Calculated properties

cubic BaMoO3 was studied in vdW-DF-cx, where its N(E) within ~0.4 eV of EF equals 0.387 states/eV per atom.